First-principles data

1. bare CoSi2(111), ending in a Si-Co-Si trilayer, surface Co atom (bonded to 7 Si, and to C of the adsorbate; 0.5 Å below the adsorbate-free surface's top heavy atom) beside reacted CF2 (split into CF (on Co and Si) and F (on Si)), coverage 0.91 per nm²: r²SCAN+rVV10 (remark: other products may be lower) shortest bond length Co-Si 2.29 Å, longest bond length Co-Si 2.49 Å, bond length Co-C (to the adsorbate) 2.04 Å